Calculated properties

We ran r2SCAN on Hf3Sn2 (P4/mbm) and found that its incompressibility is 121 GPa. We ran SevenNet-0+D3(BJ) (machine-learned potential) on ZrP<sub>2</sub>O<sub>6</sub>H<sub>2</sub> (P-3m1) (lattice fixed to that of ZrP<sub>2</sub>O<sub>6</sub>F<sub>2</sub>) and found that its incompressibility is 34 GPa. When Au<sub>3</sub>Ge (Imm2) is calculated with PBEsol, the incompressibility is 113 GPa. When ZrAuGa (P6<sub>3</sub>/mmc) is calculated with PET-OMat-S (machine-learned potential), the incompressibility is 116 GPa. When CaCdO<sub>2</sub> (P4/mmm) is calculated with r2SCAN, the incompressibility is 131 GPa. When Mg<sub>2</sub>CdCl<sub>6</sub> (C2/m) is calculated with PET-OMat-S+D3(BJ) (machine-learned potential), the incompressibility is 23 GPa. We ran r²SCAN+D3(BJ) on ordered TiReS<sub>3.5</sub>Te<sub>0.5</sub> (Pm) (lattice fixed to that of W<sub>2</sub>Re<sub>2</sub>S<sub>7</sub>Te) and found that its incompressibility is 54 GPa. We ran MACE-MPA-0 (machine-learned potential) on ordered In<sub>0.75</sub>Al<sub>0.25</sub>As<sub>0.5</sub>Sb<sub>0.5</sub> (P-4m2) and found that its incompressibility is 49 GPa. We ran r2SCAN on BaPbTe<sub>2</sub> (P4/mmm) and found that its incompressibility is 35 GPa. We ran SevenNet-0 (machine-learned potential) on Zr<sub>4</sub>AuIn<sub>3</sub> (P4/mmm) and found that its incompressibility is 103 GPa. We ran PBEsol on Cu2In3Bi2 (C2/m) and found that its incompressibility is 63 GPa. When TaCoNiTi (F-43m) is calculated with PBEsol, the incompressibility is 203 GPa. When BaSr2Ti3O9 (P-3m1) is calculated with SevenNet-0 (machine-learned potential), the incompressibility is 164 GPa. We ran optB88-vdW on AuCuSb (F-43m) and found that its incompressibility is 81 GPa. When Sr2Ca3Pt2 (C2/m) is calculated with HSE06, the incompressibility is 27 GPa. We ran SevenNet-l3i5 (machine-learned potential) on CrFe<sub>5</sub>Pt (R3m) and found that its incompressibility is 244 GPa. We ran MACE-MPA-0 (machine-learned potential) on TiMoN<sub>2</sub> (R-3m) and found that its incompressibility is 278 GPa. We ran r2SCAN on Mg<sub>2</sub>ZrPbO<sub>6</sub> (R3) (lattice fixed to that of Mg<sub>2</sub>ZrSnO<sub>6</sub>) and found that its incompressibility is 172 GPa. When LaRuC<sub>2</sub> (Amm2) is calculated with PET-OMAD-S (machine-learned potential), the incompressibility is 148 GPa. We ran r2SCAN on ordered Cs<sub>0.5</sub>Rb<sub>0.5</sub>BaP (P-4m2) and found that its incompressibility is 23 GPa. When ZrMoN<sub>2</sub> (P4/mmm) is calculated with MACE-MPA-0 (machine-learned potential), the incompressibility is 283 GPa. We ran rev-vdW-DF2 on HfRuI<sub>6</sub> (P-31m) and found that its incompressibility is 13 GPa. When Y<sub>2</sub>ReRu<sub>2</sub> (Immm) is calculated with PBEsol, the incompressibility is 152 GPa. When ordered SrZr<sub>0.5</sub>Ti<sub>0.5</sub>O<sub>3</sub> (C2/m) is calculated with PBEsol, the incompressibility is 170 GPa.